MnSeS (space group R3m, no. 160) was studied in r2SCAN+rVV10, where its vibrational free energy (50 K) equals 38 meV/atom, its vibrational free energy (100 K) equals 35 meV/atom, its vibrational free energy (200 K) equals 20 meV/atom, its vibrational free energy (298 K) equals -5 meV/atom, its vibrational free energy (600 K) equals -124 meV/atom and its vibrational free energy (1000 K) equals -340 meV/atom.

Within r2SCAN+U and HSE06, Rb₂CoO₃ (space group Cmce, no. 64) is found to have a static dielectric constant of 8.0.

Within r2SCAN, Er₃GaS₆ (space group Cmc2₁, no. 36) (at 600 kelvin) is found to have a lattice thermal conductivity within one 100 nm grain (a) of 1.3 W/(m K), a lattice thermal conductivity within one 100 nm grain (b) of 1.1 W/(m K) and a lattice thermal conductivity within one 100 nm grain (c) of 1.4 W/(m K).

vanadium(III) oxyfluoride (VOF) (space group P2₁, no. 4) was studied in r2SCAN+U and HSE06, where its static dielectric constant equals 12.0.

Within r2SCAN, lithium gallium nitride (Li₃GaN₂) (space group Ia-3, no. 206) is found to have a mean longitudinal polar phonon of 83 meV.

Within r2SCAN with spin–orbit coupling, enargite-type Cu₃SbS₄ (remark: The undoped crystal's own electrons and holes change the coefficient by 10 μV/K or more up to 10²⁰ per cm³ at 300 K, up to 10²⁰ at 600 K and up to 10²¹ at 900 K, and the second set's often at heavier doping and lower temperature too. Those values, of which some even have their sign reversed, hang on the gap, and on giving electrons and holes the same relaxation time. r2SCAN usually makes a gap too narrow. HSE06 gives these bands a gap of 0.49 eV) is found to have a undoped Seebeck coefficient (c, 300 K) of -38 μV/K, a undoped Seebeck coefficient (c, 600 K) of 26 μV/K and a undoped Seebeck coefficient (c, 900 K) of 63 μV/K.

Ba₂CaC₆O₆N₆ (space group R-3, no. 148) (at 600 kelvin) was studied in r2SCAN, where its median free path (heat carriers) equals 11 nm, its median speed (heat carriers) equals 2.5 km/s and its median lifetime (heat carriers) equals 2.7 ps.

Within r2SCAN, AgZn₂BO₄ (space group I-42m, no. 121) (at 600 kelvin) is found to have a cubic forces at classical thermal displacements percent of harmonic of 24, a four phonon percent of heat carrying phonons scattering of 24 and a tunnelling percent of conductivity of 13.

Within HSE06 with spin–orbit coupling, CaZnGe (space group P6₃/mmc, no. 194) is found to have a undoped carriers of each sign (300 K) of 6e+19 per cm³, a undoped carriers of each sign (600 K) of 9.2e+19 per cm³ and a undoped carriers of each sign (900 K) of 1.4e+20 per cm³.

magnesium metasilicate perovskite (at 600 kelvin) was studied in r2SCAN, where its cubic forces at classical thermal displacements percent of harmonic equals 14, its four phonon percent of heat carrying phonons scattering equals 12 and its tunnelling percent of conductivity equals 19.

Within r2SCAN, CaBe₂Ge₂ (space group P4/nmm, no. 129) is found to have a highest phonon energy of 68 meV.

Ca₃BiO₆ (space group R-3, no. 148) was studied in r2SCAN, where its mean phonon frequency equals 284 cm-1, its Debye temperature of the mean phonon frequency equals 544 K, its widest phonon gap equals 62 cm-1, its zero point energy equals 52.7 meV/atom and its isochoric specific heat at 298 K equals 0.493 J/(g K).